Ga4InN3As2 (R3m, no. 160); HSE06; atomic volume 16 Å³/atom